compound & system & theory & remark & Al-I bond length in the transition state (breaking bond) [angstrom] & q_Bader(ads) at the TS [e] & ZPVE correction to the forward barrier height [eV] \\
\hline
reaction Al(Me-amd)I* → Al(Me-amd)* + I* on Al/Cu-terminated η2-CuAl(001) (axes b < c < a) & Me-amd: N,N'-dimethylacetamidinate & rev-vdW-DF2 & the saddle has no imaginary mode on a rigid slab & 4.04 & -1.62 & -0.03 \\